DFT results

Task: estimate the PET-OMat-S (machine-learned potential) result for monoclinic NiPdY4 in C2/c.
Answer: lowest zone-center optical phonon frequency (negative if imaginary) 31.54 cm-1

Task: estimate the r2SCAN+SOC result for Hf3Zr2Ti2N7 in C2/m.
Answer: formation energy from the elements -1.9 eV atom⁻¹

Q: What does HLE16 give for Al on the Cd site in tetragonal Hg2CdMgTe4 in P-42m (1 of 4 replaced)?
A: The computed maximum gap around the Fermi energy is 0.898 eV and the computed ε(lowest unoccupied) − ε(highest occupied) is 0.000 eV.

Q: What does GGA-PBEsol give for a (110) slab of tetragonal Ir3Nb2Mg in P4/mmm (slab thickness = 4.1 Å)?
A: The surface energy per unit area is 2.3 J m⁻².

Task: estimate the r²SCAN result for a neutral F vacancy defect (site 2 of 3) in monoclinic TiBaF5 in C2/c (42-atom supercell, elemental reference states).
Answer: defect formation energy 6.3 eV

Q: What does MS2 give for a neutral Cl vacancy defect in a sheet of aluminium oxychloride (24-atom host supercell)?
A: The total spin moment m_s of the cell is 1 μ_B and the maximum local spin moment is 0.226 μ_B.

Task: estimate the r2SCAN+SOC result for PtAgGa2 in Pmc21 (remark: doubtful: it includes the strain energy of another functional's geometry).
Answer: formation energy from the elements -0.3 eV atom⁻¹

Task: estimate the r²SCAN result for neutral Ga on the As site (next to 3 Al and 1 Ga) in rhombohedral Al7GaAs4Sb4 in R3 (32-atom host supercell).
Answer: average nearest-neighbor outward relaxation at the defect site 0.005 Å and maximum change in position of a host atom 0.316 Å

Q: What does r2SCAN+SOC give for Lu on the Sc site in L21 InNi2Sc (1 of 8 replaced)?
A: The density of states within about 0.4 eV of the Fermi energy is 0.653 states/eV per atom.

Task: estimate the HSE result for LaAg2Si2 in I4/mmm.
Answer: density of states within about 0.4 eV of the Fermi energy 0.220 states/eV per atom

Task: estimate the r²SCAN result for tetragonal Sn2Cd2Se3Te in P4mm.
Answer: cell length a 4.217 Å, cell parameter along the c axis 11.93 Å, crystallographic density D_x 6.470 g/cc, mean nearest-neighbor separation 2.858 Å and mean Se–neighbor distance (6 nearest neighbors) 2.976 Å

Task: estimate the r²SCAN result for a (11-20) slab of hexagonal Sc4C2SbTe in P-6m2 (slab thickness = 6.9 Å).
Answer: surface energy per unit area 1.1 J m⁻²